{"compound": "KICl2", "space_group": "C2/c", "system": "(001) surface, 13.0 Å film", "method": "sX-LDA", "ionization potential [eV]": 7.01}
{"compound": "AlHgSCl(11-20)", "space_group": "P3m1", "system": "5.4 Å film", "method": "PBEsol", "ionization potential [eV]": 6.44}
{"compound": "Zn3SeTe2(10-10)", "space_group": "P63mc", "system": "7.2 Å film", "method": "HSE12", "ionization potential [eV]": 5.94}
{"compound": "Sb6S4Te5", "space_group": "Cm", "system": "two-dimensional (2D) nanosheet, 1 layer", "method": "mBEEF", "remark": "doubtful", "ionization potential [eV]": 5.46}